DFT results

Task: estimate the DFT-PBEsol result for CdPb7Te8 (space group Pmmm).
Answer: bulk modulus 46 GPa